Calculations on R-stacked bilayer BN switching from Ab Bc to Ab Ca stacking by interlayer sliding (P = 8 GPa along the layer normal, ABC notation starting at the bottom, uppercase for anion sites) with rev-vdW-DF2 (remark: not checked against measurements; sensitive to the choice of valence shells) yield a sliding barrier of 13.35 meV per unit cell, a sliding barrier per area of 2.450 meV/Å² and a peak interlayer shear stress of 840 MPa.
Calculations on the gas-phase reaction [ZnMe(NMe2)]2 → 2 ZnMe(NMe2) with a collision-limit estimate on ωB97M-V//PBE0-D3(BJ) (remark: not checked against measurements) yield a log10 of an upper bound on the high-pressure rate constant in s⁻¹ (200 °C) of 4.9, a log10 of an upper bound on the high-pressure rate constant in s⁻¹ (300 °C) of 7.3 and a log10 of an upper bound on the high-pressure rate constant in s⁻¹ (400 °C) of 8.9.
With RPBE//rev-vdW-DF2, we obtain for CHCHCH on the Co/Si-terminated (110) surface of CoSi2 (remark: the same calculation in rev-vdW-DF2 missed its lab check) a formation energy (against CH4(g) and H2(g)) of 3.12 eV.
Calculations on the etch step (*O)2(*SiH)SiF + HF(g) + H2O(g) → (*O)(*SiH)SiF2 + *OH + H2O(g) (HF breaking the Si-O back bond, with H2O as the proton's relay; O inserted in two of its back bonds) on (2×1)-reconstructed Si(100) surface with each dimer atom capped by a single H (supercell cross-section 1.18 nm²) with HSE06-D3(BJ)//r²SCAN+rVV10 (remark: r2SCAN+rVV10 missed its lab check on barriers) yield an activation barrier (from the adsorbed state) of 0.82 eV, a transition-state energy (relative to the separated reactants) of 0.02 eV and a reverse barrier (from the adsorbed products) of 0.74 eV.
Calculations on an O atom (bonded to 2 In and 1 Zn; 2.91 Å from the defect) at interstitial H (charge -1; as H on metal; nearest metals In at 1.7 Å, Zn at 2.8 Å, In at 3.1 Å, Ga at 3.2 Å and Ga at 3.2 Å) in amorphous In-Ga-Zn oxide (In:Ga:Zn = 3:2:1) with DFT (r2SCAN) (remark: such values missed their lab check; a learned potential made the glass; usually not the lowest form at this charge; the sign means little, as η is near 1) yield a quadrupole coupling C_Q of ¹⁷O of 4.55 MHz and a field-gradient asymmetry η of 0.94.
Calculations on a pair made of an Al-for-Ga substitution and interstitial N in wurtzite GaN (charge 0, spin 1/2, about C1 symmetry, nucleus: Ga with 4 N at 1.86 to 1.93 Å, 1.86 Å from the atom with the most spin) with r²SCAN on HSE06 geometries yield a quadrupole coupling eQVzz/h of ⁶⁹Ga of 12.1 MHz and a net spin on the atom (in its Voronoi cell) of -0.002 electrons.
Calculations on a P-for-C substitution in B4C (Cm) (substitutional site 2a, coordination number 6 with B ligands, mean bond length at the site 1.74 Å) with G0W0@r²SCAN + r²SCAN relaxation energies (remark: the host's gap may be too narrow; not converged with the cell's size; not checked against measurements) yield a transition level above valence band (+1/-1) of 3.11 eV.
With RPBE//r²SCAN+rVV10, we obtain for the reaction Y(CH3)3* → Y vacancy + Y(CH3)3(g) at a top Y atom (originally bonded to 3 O and 3 F) on Y2O3(111) (bixbyite, Ia-3, fluorinated surface, 3.1 F/nm²) (1.94 nm^2 surface supercell) (remark: not checked against measurements; a state may be metastable) a desorption energy of the etch product of 4.73 eV.
Calculations on LaSi2 (I4_1/amd) (stoichiometric compound) with r²SCAN + transition-state theory with r²SCAN vibrations (remark: this method missed its lab check on diffusion in compounds; leaves out a mechanism that could be faster; a lower path may exist) yield a Arrhenius activation energy at 300 °C of the net-transport (not tracer) diffusivity of La (in the basal plane) of 3.35 eV, a log10 of the net-transport (not tracer) diffusivity of La in cm²/s at 100 °C (in the basal plane) of -46.4, a log10 of the net-transport (not tracer) diffusivity of La in cm²/s at 300 °C (in the basal plane) of -30.6, a log10 of the net-transport (not tracer) diffusivity of La in cm²/s at 400 °C (in the basal plane) of -26.2, a prefactor of the net-transport (not tracer) diffusivity of La (in the basal plane) of 0.07 cm²/s and an activation volume of the net-transport (not tracer) diffusivity of La (in the basal plane) of 1.87 atomic volumes.
With ωB97M-V//ωB97X-D3(BJ), we obtain for the gas-phase dissociative electron attachment e⁻ + TeO2Cl2 → TeO2Cl + Cl⁻ (remark: not checked against measurements) a thermochemical threshold energy at 0 K of -1.39 eV.
With HSE06 on r²SCAN geometries, we obtain for a Ga atom (bonded to 4 O; 2.76 Å from the defect) at an O vacancy holding one H (charge +1; as H on metal; the missing O was bonded to 3 Ga; nearest metals Ga at 1.6 Å, Ga at 2.1 Å, Ga at 2.7 Å, Ga at 2.8 Å and In at 3.3 Å) in amorphous InGaZnO4 (cooled at 3 K/ps) (remark: such values missed their lab check; a learned potential made the glass; includes a lasting rearrangement of the glass) a quadrupole coupling C_Q of ⁷¹Ga of 14.7 MHz.
Calculations on the gas-phase dissociative ionization e⁻ + Se(OMe) → Se + OCH3⁺ (rearranged) + 2 e⁻ with B2GP-PLYP-D3(BJ)//ωB97X-D3(BJ) (remark: not checked against measurements) yield a thermochemical threshold energy at 0 K of 9.54 eV.